Q: What does r2SCAN give for KCO2 (C2/m)?
A: The mean distance from the K site to its 6 nearest neighbours is 2.778 Å.